First-principles data

oxygen on a monolayer of Pt on Ru(0001), after 3 L of O2 at 350 K by kinetic Monte Carlo on BEEF-vdW (VASP) → oxygen coverage 0.00 ML